First-principles data

| crystal | system | theory | remark | result |
|---|---|---|---|---|
| interstitial H in a non-crystalline In-Ga-Zn mixed oxide (In:Ga:Zn = 5:1:6 by moles of metal) | 162-atom sample no. 2, Fermi level at the conduction band minimum, against ½H2 | HSE06 | a learned potential made the glass; the activation energy is too high, to judge by measurements | E_form,min + E_mig (long-range), charge +1 -0.09 eV |
| oxygen vacancy (V_O) in amorphous indium gallium zinc oxide with In:Ga:Zn = 1:3:6 | 154-atom sample no. 2, Fermi level at the conduction band minimum, against ½O2 | HSE06 | a learned potential made the glass; not checked against measurements; corrected for the glass's own relaxation | E_form,min + E_mig (long-range), charge +2 4.21 eV |